Calculated properties

beta-silicon nitride, oxygen–vacancy complex (O_N–V_N), charge +1, spin 1/2, on the N site with 3 Si at a mean 1.73 Å and the N site with 3 Si at a mean 1.74 Å, about Cs symmetry, nucleus: N with 3 Si at 1.71 to 1.73 Å, 2.79 Å from the atom with the most spin
functional: PBEsol on HSE06 geometries
remark: this charge is never the stable one
¹⁴N Fermi contact hyperfine constant: 23.7 MHz
¹⁴N anisotropic hyperfine constant b (A∥ = a + 2b): 6.41 MHz
¹⁴N NQCC: -1.54 MHz
integrated spin magnetization in the atom's Voronoi volume: 0.124 electrons